First-principles data

substitutional Al on the Hf site with a paired O vacancy at the 180° domain boundary on the (010) plane in polar Pca2₁ Hf$_{0.5}$Zr$_{0.5}$O$_{2}$ (tetragonal displacement pattern kept, polar layers unshifted, cations ordered on alternate (001) planes, +1 charge state, defect at (x, y, z) = (0, 0, 0) and (-0.25, -0.25, 0.25) of the nonpolar parent cell, 3-fold O site, areal defect density 1/(53 Å²) on the wall, which moves with no O leaving its cation tetrahedron) was studied in PBEsol on r2SCAN+rVV10 geometries (remark: not checked against measurements; the wall slides freely from some places; only estimated from the clean wall's barrier; uncorrected for its images' field, which can attract the wall), where its largest overall uphill energy for the domain wall to get past the defect, easier of the two directions equals 1.213 eV and its overall DW propagation barrier across the defect site (harder direction) equals 1.285 eV.